DFT results

According to r2SCAN+rVV10, C5H5AgO4 in C2/c has a shear modulus of 5.4 GPa, a Young's modulus of 14.2 GPa, a Poisson ratio of 0.32, a density of 2.64 g/cm³, a hydrostatic bulk modulus of 12.7 GPa and a universal anisotropy index of 6.7. According to DFT (r2SCAN), Nb2VAu in P4/mmm has a shear modulus of 36.0 GPa, a Young's modulus of 102 GPa, a Poisson ratio of 0.41, a density of 10.8 g/cm³, a hydrostatic bulk modulus of 185 GPa and a universal anisotropy index of 0.49.